With scalar-relativistic ωB97M-V, we obtain for a free pair of neutral potassium and iridium atoms (lowest electronic state found, relative to the separated-atom limit) (remark: not checked against measurements; lacks spin-orbit coupling, which matters here) an interatomic potential at 1 Å of 140.3 eV, an interatomic potential at 1.1 Å of 87.95 eV, an interatomic potential at 1.2 Å of 55.53 eV, an interatomic potential at 1.3 Å of 34.84 eV, an interatomic potential at 1.4 Å of 21.50 eV and an interatomic potential at 1.5 Å of 12.95 eV. Calculations on the gas-phase reaction In(iPr-fmd)3 → In(iPr-fmd)2 + iPr-fmd (iPr-fmd: N,N'-diisopropylformamidinato) with a collision-limit estimate on r2SCAN-D4//PBE0-D3(BJ) (remark: not checked against measurements) yield a common logarithm of an upper bound on the high-pressure-limit rate constant in s⁻¹ at 200 °C of -12.1, a common logarithm of an upper bound on the high-pressure-limit rate constant in s⁻¹ at 300 °C of -5.9 and a common logarithm of an upper bound on the high-pressure-limit rate constant in s⁻¹ at 400 °C of -1.6.